Simulation summary

Si<sub>2</sub>N<sub>2</sub>O [Cmc2<sub>1</sub>], C<sub>N</sub>, N↑ − N↓ equivalent to 0 μB at q = +1 and 1 μB at q = 0
functional: HISS
remark: such values missed their lab check
vertical transition energy for radiative electron capture, initial charge state +1: 6.08 eV
vertical excitation energy from the VBM to the defect level, initial charge state +1: 1.35 eV